DFT results

aluminum- and cerium-doped Pca2_1 ZrO2 with the two dopants on 6.25% and 3.12% of the cation sites respectively and 1.56% of the O sites vacant for charge compensation (stress-free, one quasi-random Zr29Al2CeO63 cell) was studied in r2SCAN+rVV10, where its mean Bader charge of Al equals 2.60 e, its mean Bader charge of Zr equals 2.68 e, its mean Bader charge of Ce equals 2.37 e and its mean Bader charge of O equals -1.36 e.
layered hexagonal (held flat) Al0.75Sc0.25N with Ga on 16.7% of the cation sites (clamped to the wurtzite phase's (0001) plane at +2% biaxial strain, one quasi-random Al28Sc12Ga8N48 cell) was studied in r2SCAN+rVV10, where its mean Bader charge of Al equals 2.52 e, its mean Bader charge of Ga equals 1.71 e, its mean Bader charge of Sc equals 1.87 e and its mean Bader charge of N equals -2.22 e.
Within r2SCAN+rVV10, P21/c-phase ZrO2 with 3.12% of cation sites Al, 3.12% of cation sites Y and 1.56% of O sites vacant to compensate charge (stress-free, one quasi-random Zr30AlYO63 cell) is found to have a mean Bader charge of Al of 2.59 e, a mean Bader charge of Zr of 2.68 e, a mean Bader charge of Y of 2.24 e and a mean Bader charge of O of -1.35 e.
Within r2SCAN+rVV10, wz-AlN with a cation-site Sb concentration of 16.7% (stress-free, one quasi-random Al40Sb8N48 cell) is found to have a mean Bader charge of Al of 2.49 e, a mean Bader charge of Sb of 1.47 e and a mean Bader charge of N of -2.32 e.